DFT results

Compound; Space group; Case; Theory; Electron affinity [eV]
AgGeSiP3; Cm; (010) surface, 7.5 Å film; DFT (PBEsol); 5.1